Simulation summary

LaCuNiGe2 (P4/nmm), (100) surface, 4.2 Å film | DFT-LDA | N(E) within ~0.2 eV of E_F 0.517 states/eV per atom
Hf2MnIr (P4/mmm), (110) surface, 11.2 Å film | DFT-LDA | N(E) within ~0.2 eV of E_F 0.645 states/eV per atom | spin polarization around the Fermi energy -34.65 % | maximum spin magnetic moment on a single atom 2.869 μ_B
Co3Ni2Si5 (P4/mmm), (110) surface, 7.9 Å film | r²SCAN | N(E) within ~0.2 eV of E_F 0.537 states/eV per atom
LaScNi2Ga2 (P-3m1) | DFT-LDA | N(E) within ~0.2 eV of E_F 0.897 states/eV per atom